First-principles data

[MS1] tetragonal MgPb₃S₂SeTe (space group I4mm), [110] axis strained by +1.6%, remaining dimensions unchanged: median energy of optical excitations = 2.986 eV
[HSE06+BSE] monoclinic Mg₂Sn₃ZnO₆ (space group Pm): median energy of optical excitations = 4.563 eV
[r²SCAN] monoclinic Cu₂SO₃ (space group P2₁/c), (010) biaxial strain, ε = +1.6%: median energy of optical excitations = 6.387 eV, strain energy Es = 1.612 meV atom⁻¹, mean in-plane stress (negative in compression) = 1.635 GPa
[GGA-PBEsol] tetragonal BaTi₂SnO₆ (space group P4/mmm): median energy of optical excitations = 5.040 eV